Calculated properties

Crystal, Symmetry, System, Theory, Remark, Result
IrLaAs, I41md, -2% (100) biaxial strain, r²SCAN, without LO-TO splitting, ω_max(Γ) 260 cm^-1
HfLi2Ca2Se5, C2/m, -, PBEsol, -, transverse elastic wave velocity in the polycrystal 2.304 km/s; Debye temperature Θ_D from the average sound velocity 272.7 K
CdTlNaS2, C2/m, -, PBEsol, -, ρ 5.346 g/cm3; mean nearest-neighbour distance 2.688 angstrom; unit-cell parameter a 16.70 angstrom; cell parameter along the b axis 4.289 angstrom; length of lattice vector c 7.962 angstrom; cell angle beta (conventional cell) 118.3 °
Ag2ZnSiO4, Pc, -1% uniaxial strain along [001], PBEsol, without LO-TO splitting, ω_max(Γ) 900 cm^-1